DFT results

1. monoclinic ZrO₂, palladium at the zirconium position (PdZr), total magnetic moment 2 μB for q = +2 and 1 μB for q = +1, metastable configuration at q = +1: hybrid DFT (HSE06) (remark: the same atoms are lower as another defect; the host also self-traps holes; such barriers missed their lab check, and real ones can be far lower) classical capture barrier from the configuration-coordinate curves (hole capture at charge +1) 0.08 eV
2. α-quartz SiO₂, sulfur at the oxygen position adjacent to zirconium at the silicon position (SO–ZrSi), total magnetic moment 0 μB for q = +2 and 1 μB for q = +1, metastable configuration at q = +2: hybrid DFT (HSE06) (remark: it has rearranged away from the named sites; a lower electronic state was found; one vibration describes it poorly; from an extrapolated curve; such barriers missed their lab check, and real ones can be far lower) classical capture barrier from the configuration-coordinate curves (electron capture at charge +2) 2.03 eV
3. zincblende ZnSe in F4̄3m, tin at the zinc position (SnZn), total magnetization (μB): 0 for q = +2, 1 for q = +1: DD-r²SCAN (remark: from an extrapolated curve; such barriers missed their lab check, and real ones can be far lower) classical capture barrier from the configuration-coordinate curves (electron capture at charge +2) 0.43 eV
4. diamond cubic Si in Fd3̄m, substitutional sulfur adjacent to fluorine in an interstitial position (S(Si)–Fᵢ), total magnetization (μB): 0 for q = +1, 1 for q = 0: hybrid DFT (HSE06) (remark: it has rearranged away from the named sites; depends on the cell's size; from an extrapolated curve; such barriers missed their lab check, and real ones can be far lower) classical capture barrier from the configuration-coordinate curves (electron capture at charge +1) 0.03 eV
5. hexagonal La₂O₃ in P3̄m1, bismuth at the lanthanum position (BiLa), total magnetization (μB): 1 for q = +1, 0 for q = 0: hybrid DFT (HSE06) (remark: one charge is never the lowest (negative U); the host also self-traps holes; from an extrapolated curve; such barriers missed their lab check, and real ones can be far lower) classical capture barrier from the configuration-coordinate curves (hole capture at charge 0) 0.00 eV
6. θ-Al2O3 in C2/m, N on O's site, on the O site with 3 Al neighbours at a mean 1.79 Å, net spin 1 μB at charge 0 and 0 μB at charge -1, in a metastable form at charge -1: DFT (r2SCAN) (remark: from an extrapolated curve; such barriers missed their lab check, and real ones can be far lower) classical capture barrier from the configuration-coordinate curves (hole capture at charge -1) 0.37 eV
7. hexagonal GaN, beryllium at the gallium position adjacent to a gallium monovacancy (BeGa–VGa), total magnetic moment 1 μB for q = +1 and 0 μB for q = 0, metastable configuration at q = 0: DD-r²SCAN (remark: the same atoms are lower as another defect; from an extrapolated curve; such barriers missed their lab check, and real ones can be far lower) classical capture barrier from the configuration-coordinate curves (hole capture at charge 0) 0.66 eV
8. zincblende ZnS, phosphorus at the sulfur position (PS), total magnetization (μB): 0 for q = +1, 1 for q = 0: hybrid DFT (HSE06) (remark: one vibration describes it poorly; such barriers missed their lab check, and real ones can be far lower) classical capture barrier from the configuration-coordinate curves (electron capture at charge +1) 0.00 eV
9. diamond-cubic Ge, substitutional phosphorus adjacent to substitutional phosphorus (PGe–PGe), total magnetization (μB): 1 for q = +1, 0 for q = 0: HISS (remark: the pair isn't bound at some charges; from an extrapolated curve; such barriers missed their lab check, and real ones can be far lower) classical capture barrier from the configuration-coordinate curves (electron capture at charge +1) 0.14 eV
10. m-HfO₂, barium at the hafnium position adjacent to hydrogen in an interstitial position (Ba(Hf)–Hᵢ), total magnetization (μB): 0 for q = +1, 1 for q = 0: DD-r²SCAN (remark: one charge is never the lowest (negative U); the host also self-traps holes; from an extrapolated curve; such barriers missed their lab check, and real ones can be far lower) classical capture barrier from the configuration-coordinate curves (hole capture at charge 0) 0.10 eV, Marcus capture barrier (hole capture at charge 0) 0.19 eV
11. ordered Hf₀.₅Zr₀.₅O₂ in Pc, tantalum at the hafnium position adjacent to hydrogen in an interstitial position (Ta(Hf)–Hᵢ), total magnetization (μB): 0 for q = -2, 1 for q = -3: DD-r²SCAN (remark: from an extrapolated curve; such barriers missed their lab check, and real ones can be far lower) classical capture barrier from the configuration-coordinate curves (electron capture at charge -2) 0.00 eV
12. rhombohedral LaAlO₃, lanthanum monovacancy (VLa), total magnetization (μB): 4 for q = +1, 3 for q = 0: HISS (remark: the spin is unsure; a real capture probably passes through an excited state; from an extrapolated curve; such barriers missed their lab check, and real ones can be far lower) classical capture barrier from the configuration-coordinate curves (hole capture at charge 0) 0.07 eV, Marcus capture barrier (hole capture at charge 0) 0.07 eV
13. MgO in Fm-3m, interstitial H, net spin 1 μB at charge 0 and 0 μB at charge -1: HISS (remark: one charge is never the lowest (negative U); such barriers missed their lab check, and real ones can be far lower) classical capture barrier from the configuration-coordinate curves (electron capture at charge 0) 0.06 eV, Marcus capture barrier (electron capture at charge 0) 0.09 eV, classical capture barrier from the configuration-coordinate curves (hole capture at charge -1) 1.34 eV, Marcus capture barrier (hole capture at charge -1) 0.75 eV
14. 3C-SiC in F-43m, Al on Si's site, net spin 1 μB at charge 0 and 0 μB at charge -1: DD-r²SCAN (remark: such barriers missed their lab check, and real ones can be far lower) classical capture barrier from the configuration-coordinate curves (electron capture at charge 0) 1.49 eV
15. beta-Ga₂O₃, fluorine at the oxygen position adjacent to a gallium monovacancy (FO–VGa), 4 O around the Ga site (mean 1.84 Å) and 3 Ga around the O site (mean 1.91 Å), M = 1 μ_B for charge -1, 0 μ_B for charge -2, charge -1 in its metastable form: DFT (r2SCAN) (remark: such barriers missed their lab check, and real ones can be far lower) classical capture barrier from the configuration-coordinate curves (electron capture at charge -1) 0.26 eV
16. hexagonal GeO₂, phosphorus at the germanium position (PGe), total magnetization (μB): 1 for q = 0, 0 for q = -1: DFT (r2SCAN) (remark: one charge is never the lowest (negative U); from an extrapolated curve; such barriers missed their lab check, and real ones can be far lower) classical capture barrier from the configuration-coordinate curves (hole capture at charge -1) 1.36 eV
17. cubic Y₂O₃, antimony at the yttrium position (SbY), at the Y site with 6 O neighbors (average distance 2.28 Å), spin moment 1 μB in the +1 charge state and 0 μB in the 0 charge state: DD-r²SCAN (remark: one charge is never the lowest (negative U); such barriers missed their lab check, and real ones can be far lower) classical capture barrier from the configuration-coordinate curves (electron capture at charge +1) 0.88 eV, Marcus capture barrier (electron capture at charge +1) 0.63 eV
18. wurtzite AlN, silicon at the aluminum position adjacent to an aluminum monovacancy (SiAl–VAl), total magnetic moment 1 μB for q = -1 and 0 μB for q = -2, metastable configuration at q = -1: HISS (remark: from an extrapolated curve; such barriers missed their lab check, and real ones can be far lower) classical capture barrier from the configuration-coordinate curves (hole capture at charge -2) 1.40 eV
19. InGaZnO₄ in P2/m, tin at the gallium position adjacent to a gallium monovacancy (SnGa–VGa), ordered cations, spin moment of 1 μB in the +1 charge state and 2 μB in the 0 charge state, with the +1 state in a metastable geometry: DFT (r2SCAN) (remark: may be a broken-symmetry spin state; one charge is never the lowest (negative U); the spin is unsure; one charge would lose its carrier to a band; from an extrapolated curve; such barriers missed their lab check, and real ones can be far lower) classical capture barrier from the configuration-coordinate curves (hole capture at charge 0) 0.18 eV, Marcus capture barrier (hole capture at charge 0) 0.18 eV
20. ZB InP, bismuth at the indium position (BiIn), total magnetization (μB): 1 for q = +1, 0 for q = 0: hybrid DFT (HSE06) (remark: such barriers missed their lab check, and real ones can be far lower) classical capture barrier from the configuration-coordinate curves (electron capture at charge +1) 0.30 eV, Marcus capture barrier (electron capture at charge +1) 0.33 eV, classical capture barrier from the configuration-coordinate curves (hole capture at charge 0) 0.73 eV, Marcus capture barrier (hole capture at charge 0) 0.57 eV
21. diamond (C), substitutional zinc (ZnC), total magnetization (μB): 3 for q = +1, 2 for q = 0: DD-r²SCAN (remark: the spin is unsure; such barriers missed their lab check, and real ones can be far lower) classical capture barrier from the configuration-coordinate curves (hole capture at charge 0) 0.96 eV, Marcus capture barrier (hole capture at charge 0) 1.01 eV
22. zincblende Si₀.₅Ge₀.₅, germanium monovacancy adjacent to hydrogen in an interstitial position (V(Ge)–Hᵢ), ordered alloy, total magnetic moment 0 μB for q = -1 and 1 μB for q = -2: DD-r²SCAN (remark: the same atoms are lower as another defect; the spin is unsure; from an extrapolated curve; such barriers missed their lab check, and real ones can be far lower) classical capture barrier from the configuration-coordinate curves (hole capture at charge -2) 0.89 eV
23. rutile TiO₂ in P4₂/mnm, palladium at the titanium position (PdTi), total magnetization (μB): 1 for q = +1, 0 for q = 0: HISS (remark: the same atoms are lower as another defect; depends on the cell's size; the host also self-traps holes; from an extrapolated curve; such barriers missed their lab check, and real ones can be far lower) classical capture barrier from the configuration-coordinate curves (hole capture at charge 0) 0.05 eV, Marcus capture barrier (hole capture at charge 0) 0.04 eV
24. zincblende GaAs in F4̄3m, arsenic monovacancy adjacent to hydrogen in an interstitial position (V(As)–Hᵢ), total magnetization (μB): 1 for q = +1, 0 for q = 0: DFT (r2SCAN) (remark: one charge is never the lowest (negative U); one vibration describes it poorly; such barriers missed their lab check, and real ones can be far lower) classical capture barrier from the configuration-coordinate curves (electron capture at charge +1) 0.04 eV
25. zinc-blende AlAs in F-43m, vanadium (V, which isn't a vacancy) on Al's site, net spin 2 μB at charge 0 and 3 μB at charge -1: DFT (r2SCAN) (remark: from an extrapolated curve; such barriers missed their lab check, and real ones can be far lower) classical capture barrier from the configuration-coordinate curves (electron capture at charge 0) 0.00 eV
26. cubic In₂O₃, molybdenum at the indium position adjacent to an indium monovacancy (MoIn–VIn), on In bonded to 6 O at 2.19 Å on average and In bonded to 6 O at 2.19 Å on average, magnetization 0 μB per cell at charge +2 and 1 μB per cell at charge +1, not the lowest-energy form at charge +1: DD-r²SCAN (remark: one charge is never the lowest (negative U); the host also self-traps holes; such barriers missed their lab check, and real ones can be far lower) classical capture barrier from the configuration-coordinate curves (hole capture at charge +1) 0.58 eV, Marcus capture barrier (hole capture at charge +1) 0.32 eV
27. HfSiO₄ in I4₁/amd, cobalt at the hafnium position (CoHf), total magnetization (μB): 3 for q = -2, 2 for q = -3: hybrid DFT (HSE06) (remark: such barriers missed their lab check, and real ones can be far lower) classical capture barrier from the configuration-coordinate curves (electron capture at charge -2) 0.22 eV
28. cubic Sc₂O₃, scandium monovacancy (VSc), at the Sc site with 6 O neighbors (average distance 2.12 Å), spin moment 1 μB in the 0 charge state and 0 μB in the -1 charge state: HISS (remark: one charge is never the lowest (negative U); such barriers missed their lab check, and real ones can be far lower) classical capture barrier from the configuration-coordinate curves (electron capture at charge 0) 1.01 eV, Marcus capture barrier (electron capture at charge 0) 0.89 eV, Marcus capture barrier (hole capture at charge -1) 0.10 eV
29. β-Si₃N₄, phosphorus at the silicon position adjacent to phosphorus at the silicon position (PSi–PSi), total magnetic moment 1 μB for q = +1 and 0 μB for q = 0, metastable configuration at q = +1: HISS (remark: it has rearranged away from the named sites; one charge is never the lowest (negative U); from an extrapolated curve; such barriers missed their lab check, and real ones can be far lower) classical capture barrier from the configuration-coordinate curves (electron capture at charge +1) 1.16 eV, classical capture barrier from the configuration-coordinate curves (hole capture at charge 0) 0.21 eV
30. B4 ZnO, zinc monovacancy adjacent to hydrogen in an interstitial position (V(Zn)–Hᵢ), total magnetization (μB): 2 for q = +1, 1 for q = 0: DD-r²SCAN (remark: the carrier changes its orbital on the way; from an extrapolated curve; such barriers missed their lab check, and real ones can be far lower) classical capture barrier from the configuration-coordinate curves (electron capture at charge +1) 0.62 eV, classical capture barrier from the configuration-coordinate curves (hole capture at charge 0) 0.00 eV
31. fluorite CaF₂, oxygen at the fluorine position (OF), total magnetization (μB): 1 for q = +2, 0 for q = +1: DFT (r2SCAN) (remark: one charge would lose its carrier to a band; from an extrapolated curve; such barriers missed their lab check, and real ones can be far lower) classical capture barrier from the configuration-coordinate curves (hole capture at charge +1) 0.54 eV, Marcus capture barrier (hole capture at charge +1) 0.57 eV
32. ZnTe in F-43m, Ge on Zn's site, net spin 0 μB at charge +2 and 1 μB at charge +1: DD-r²SCAN (remark: from an extrapolated curve; such barriers missed their lab check, and real ones can be far lower) classical capture barrier from the configuration-coordinate curves (electron capture at charge +2) 2.10 eV